{"formula": "ScPt2Cd", "sg": "Fm-3m", "xc": "GGA-PBEsol", "density of electronic states g(E) within roughly 0.2 eV on either side of the Fermi level [states/eV per atom]": 0.476, "mean Fermi speed [10⁵ m/s]": 7.431}
{"formula": "Rb5CuAs2", "sg": "R-3m", "xc": "GGA-PBEsol", "reciprocal of the direction-averaged inverse hole effective mass [m_e]": 1.116}
{"formula": "Na4AuI2Cl", "sg": "P-1", "xc": "PBEsol+D3", "remark": "doubtful: it includes the strain energy of another functional's geometry", "formation energy [eV atom⁻¹]": -1.30}
{"formula": "InScZnO4", "sg": "R3m", "case": "+2% isotropic strain within the (0001) plane", "xc": "PET-OMAD-S (machine-learned potential)", "volume per atom [Å3/atom]": 12.8}